Computed values

At the r²SCAN level, NaTl in #227 ((110) biaxial strain, ε∥ = +3%, ε⊥ = 0) shows a density of states within about 0.2 eV of the Fermi level of 0.383 states/eV per atom and a mean Fermi velocity of 6.340 10⁵ m/s.
According to PBEsol, TaSiGe2 in P3m1 (remark: doubtful: it includes the strain energy of another functional's geometry) has a formation energy of 0.58 eV/atom.
In experiments on SrF2 (Fm-3m), the highest zone-centre phonon is 383 cm⁻¹ (fluorite, 300 K). At the revPBE level, cubic SrF₂ (remark: without LO-TO splitting) shows a highest zone-center phonon of 260 cm-1.
At the PBE level, Cd₂V₂O₇ in #227 (remark: doubtful) shows a hole mass (harmonic mean over directions) of 0.908 m_e.